Ru at the Σ9 (111)/(-1-15)[1-10] asymmetric tilt grain boundary in fcc Cu, substituting for Cu, 3.01 solute atoms per nm² by r2SCAN + Landauer transport (remark: this method missed its lab check on pure metals' clean boundaries; a lower structure may exist; may not be converged) → ΔRA relative to the clean boundary 0.196 fΩ m², areal resistance 0.339 fΩ m², mean electron reflectance with the (111) grain as the incident side 27.1 %, mean electron reflectance with the (-1-15) grain as the incident side 28.0 %, Landauer–Büttiker conductance per unit area 0.8131 ×10¹⁵ S/m²
Mn solute at the Σ9 (114)[1-10] STGB in fcc Ir, substituting for Ir, 3.19 solute atoms per nm² by r2SCAN + Landauer transport (remark: this method missed its lab check on pure metals' clean boundaries; a lower structure may exist; what a magnetic solute adds depends strongly on the functional; may not be converged) → ΔRA relative to the clean boundary 0.11 fΩ m², areal resistance 0.660 fΩ m², R̄ 57.5 %, Landauer–Büttiker conductance per unit area 0.8717 ×10¹⁵ S/m²
Al solute at the Σ9 (114)[1-10] STGB in bcc W, substituting for W, 2.35 solute atoms per nm² by r2SCAN + Landauer transport (remark: this method missed its lab check on pure metals' clean boundaries; the functionals differ widely on the added resistance; may not be converged) → ΔRA relative to the clean boundary 0.1 fΩ m², areal resistance 1.42 fΩ m², R̄ 55.3 %, Landauer–Büttiker conductance per unit area 0.3888 ×10¹⁵ S/m²
Mo substituting for Al at the Σ11 (113)[1-10] symmetric tilt grain boundary in L12 Al3Sc, 0.9 solute atoms per nm² by r2SCAN + Landauer transport (remark: this method missed its lab check on pure metals' clean boundaries; may not be converged) → ΔRA relative to the clean boundary -0.080 fΩ m², areal resistance 1.66 fΩ m², R̄ 48.7 %, Landauer–Büttiker conductance per unit area 0.2935 ×10¹⁵ S/m²
S impurity at the hcp Ru (11-22)[1-100] symmetric tilt GB, substituting for Ru, 1.06 solute atoms per nm² by r2SCAN + Landauer transport (remark: this method missed its lab check on pure metals' clean boundaries; may not be converged) → ΔRA relative to the clean boundary 0.090 fΩ m², areal resistance 0.482 fΩ m², R̄ 44.7 %, Landauer–Büttiker conductance per unit area 0.9287 ×10¹⁵ S/m²
Ta-doped Σ17(530)[001] symmetric tilt grain boundary in bcc Mo, substituting for Mo, 1.15 solute atoms per nm² by LAK + Landauer transport (remark: the same calculation in r2SCAN missed its lab check on pure metals' clean boundaries; may not be converged) → ΔRA relative to the clean boundary 0.022 fΩ m², areal resistance 0.959 fΩ m², R̄ 52.5 %, Landauer–Büttiker conductance per unit area 0.5478 ×10¹⁵ S/m²
O at the Σ9 (114)[1-10] symmetric tilt grain boundary in fcc Rh, interstitial, 0.82 solute atoms per nm² by PBEsol + Landauer transport (remark: the same calculation in r2SCAN missed its lab check on pure metals' clean boundaries; may not be converged) → ΔRA relative to the clean boundary 0.057 fΩ m², areal resistance 0.476 fΩ m², R̄ 52.8 %, Landauer–Büttiker conductance per unit area 1.111 ×10¹⁵ S/m²
O at the Σ11 (113)[1-10] symmetric tilt grain boundary in fcc Al, interstitial, 1.08 solute atoms per nm² by PBEsol + Landauer transport (remark: the same calculation in r2SCAN missed its lab check on pure metals' clean boundaries; may not be converged) → ΔRA relative to the clean boundary 0.043 fΩ m², areal resistance 0.333 fΩ m², R̄ 33.5 %, Landauer–Büttiker conductance per unit area 1.007 ×10¹⁵ S/m²